DFT results

- Ag3Cu2 (space group R-3m), (11-20) surface, 11.1 Å film: HSE density of states within about 0.2 eV of the Fermi level 0.265 states/eV per atom
- ZnLaGe₂ (space group Cmcm, No. 63): HSE density of states within about 0.2 eV of the Fermi level 0.277 states/eV per atom